Computed values

* amorphous SiO₂ surface with an OH density of 4.1 nm⁻², reaction O-H* + MoCp2H2 → O-MoH(C5H5)2* + H2 (MoCp2H2 = bis(cyclopentadienyl)dihydridomolybdenum) at a full inhibitor layer of (dimethylamino)trimethylsilane (bound by SiMe3(NMe2) + H* → SiC3H9* + C2H7N; 2.8 per nm²), less one molecule per cell,, surface cell area 1.45 nm², p = 10 Pa: transition-state theory on ωB97M-V//r2SCAN+rVV10 (remark: not checked against measurements; a spectator ligand has slipped on or left its metal; one patch of a glass that a learned potential made; the slab has a lower form; with estimated vibrations) Arrhenius activation energy of the reaction from the adsorbed state (250 °C) 2.61 eV, log10 of the rate constant of the reaction from the adsorbed state in s⁻¹ (250 °C) -12.4, log10 of the reverse rate constant in s⁻¹ (250 °C) -7.3, log10 of the reaction probability per collision (250 °C) -22.9